scalar-relativistic r2SCAN gives a free pair of neutral neon and tin atoms (pair potential normalized to the Coulomb repulsion of the bare nuclei, lowest electronic state obtained) (remark: not checked against measurements) a screening function at an interatomic distance of 0.2 Å of 0.254, a screening function at an interatomic distance of 0.25 Å of 0.195, a screening function at an interatomic distance of 0.3 Å of 0.154, a screening function at an interatomic distance of 0.35 Å of 0.125, a screening function at an interatomic distance of 0.4 Å of 0.103 and a screening function at an interatomic distance of 0.45 Å of 0.0841. CCSD(T)//ωB97X-D3(BJ) predicts that the gas-phase ion-pair dissociation e⁻ + InH(OH) → In(OH)⁺ + H⁻ + e⁻ (remark: not checked against measurements) has an E_th (thermochemical, 0 K) of 9.26 eV. LAK ΔSCF on r2SCAN geometries predicts that a metal with a share of the trapped electrons at interstitial H (charge -1; with two electrons trapped on metals) in a-InGaO (In:Ga = 2:1) (remark: not checked against measurements; a learned potential made the glass; without the cell's charged background, about 0.2 eV higher per unit of positive charge; some sites may ionize in a larger cell; some sites aren't minima in HSE06; some sites include a lasting rearrangement of the glass; most sites are probably less stable than at charge +1) has an In 3d XPS binding-energy shift from the element's average in the defect-free film (mean over 11 In-occupied sites) of -0.46 eV, a lowest shift in In 3d core-electron binding energy (ΔCEBE) among 11 indium sites, measured from the indium mean in the defect-free film of -1.04 eV and an In 3d BE shift vs. the defect-free film's In mean (highest of 11 sites occupied by In) of -0.15 eV. HSE06 on r2SCAN geometries gives an O atom (bonded to 2 In and 1 Ga; 3.27 Å from the defect) at an O vacancy holding one H (charge -1; as H on metal; the missing O was bonded to 2 Ga and 1 Zn; nearest metals Ga at 1.6 Å, Zn at 1.6 Å, Ga at 1.9 Å, Zn at 3.6 Å and Ga at 3.8 Å) in amorphous InGaZnO4 (remark: such values missed their lab check; a learned potential made the glass; metals trap two of the electrons, and in HSE06 such forms are almost never as stable as charge +1; includes a lasting rearrangement of the glass) a NQCC C_Q for ¹⁷O of 4.66 MHz.